- corundum-type Ti2O3 (R-3c): GFN1-xTB (tight binding) DOS near E_F (about ±0.4 eV) 1.633 states/eV per atom
- YPtSi (Pnma), point defect Hf_Y, substituted fraction x = 1/8: HSE06 DOS near E_F (about ±0.4 eV) 0.295 states/eV per atom
- SrZn3Ga (I4mm), Sn substituting for Ga, 1 in 5: r²SCAN DOS near E_F (about ±0.4 eV) 0.394 states/eV per atom
- CaPdAl6 (P4/mmm): rMS-RPBEl DOS near E_F (about ±0.4 eV) 0.276 states/eV per atom
- Mn2Ni9Sb (P4/mmm), point defect Sb_Mn⁰, simulation box of 48 atoms: r²SCAN DOS near E_F (about ±0.4 eV) 0.597 states/eV per atom, DOS spin polarization near E_F -25.78 %, cell spin magnetic moment 41.59 μ_B, max. atomic spin moment m_s 3.629 μ_B
- TiVS2 (P-31m): LDA DOS near E_F (about ±0.4 eV) 0.754 states/eV per atom
- NbNi5 (F-43m), point defect V_Nb⁰, simulation box of 24 atoms: r²SCAN DOS near E_F (about ±0.4 eV) 1.268 states/eV per atom
- Y3IrCuNiAl3 (P-6): AM05 DOS near E_F (about ±0.4 eV) 0.770 states/eV per atom, mixing energy relative to Y3IrNi2Al3 and Y3IrCu2Al3 in the P-62m structure -3.359 meV/atom
- FeCo2Pd3 (Cm): GGA-PBEsol DOS near E_F (about ±0.4 eV) 1.105 states/eV per atom, DOS spin polarization near E_F -59.25 %, max. atomic spin moment m_s 2.802 μ_B
- Fe2CoGa (P4/mmm): r²SCAN DOS near E_F (about ±0.4 eV) 0.512 states/eV per atom, DOS spin polarization near E_F -30.88 %, max. atomic spin moment m_s 2.781 μ_B
- ScTe2 (C2/m): HSE06 DOS near E_F (about ±0.4 eV) 0.263 states/eV per atom
- PtTe (R-3m): r²SCAN DOS near E_F (about ±0.4 eV) 0.431 states/eV per atom
- TiNbNi2Si4 (P4mm): r²SCAN DOS near E_F (about ±0.4 eV) 0.626 states/eV per atom
- TiVInC (P63mc), neutral Ti interstitial, 32-atom cell: r2SCAN+D3(BJ)-ATM (remark: doubtful: a missing or small moment may come from starting with too little spin, or none) DOS near E_F (about ±0.4 eV) 0.551 states/eV per atom
- L12 TaRh3: optB88-vdW DOS near E_F (about ±0.4 eV) 0.621 states/eV per atom
- LaAuAgGe2 (I-4m2): r2SCAN+rVV10 DOS near E_F (about ±0.4 eV) 0.253 states/eV per atom
- Fe2Si (P-62m), Os substituting for Fe (13-fold site), 1 in 18: WC DOS near E_F (about ±0.4 eV) 0.757 states/eV per atom, DOS spin polarization near E_F -47.60 %, cell spin magnetic moment 34.07 μ_B, max. atomic spin moment m_s 2.277 μ_B
- Mg4La2NiAu (Amm2), neutral La interstitial, 32-atom cell: r²SCAN DOS near E_F (about ±0.4 eV) 0.618 states/eV per atom
- AgNbSeS2 (Cmc21): GGA-PBEsol DOS near E_F (about ±0.4 eV) 0.153 states/eV per atom, mixing energy relative to AgNbSe3 and AgNbS3 in the Cmcm structure -2.279 meV/atom
- Pd6Sn2Te (P-62m), point defect Fe_Pd (13-fold site), substituted fraction x = 1/18: GGA-PBEsol DOS near E_F (about ±0.4 eV) 0.399 states/eV per atom, DOS spin polarization near E_F -13.13 %, cell spin magnetic moment 1.654 μ_B, max. atomic spin moment m_s 2.258 μ_B
- A15 V3Pt (Pm-3n), point defect Cr_Pt, substituted fraction x = 1/8: r2SCAN+rVV10 DOS near E_F (about ±0.4 eV) 1.008 states/eV per atom
- YRuGa (P-6m2): HSE06 DOS near E_F (about ±0.4 eV) 0.493 states/eV per atom
- SrIrZnO5 (C2/c): GGA-PBEsol DOS near E_F (about ±0.4 eV) 0.605 states/eV per atom, DOS spin polarization near E_F -4.80 %, max. atomic spin moment m_s 0.548 μ_B
- La2Rh4AlGe3 (P-4m2), point defect Al_i⁰, simulation box of 30 atoms: vdW-DF-cx DOS near E_F (about ±0.4 eV) 0.542 states/eV per atom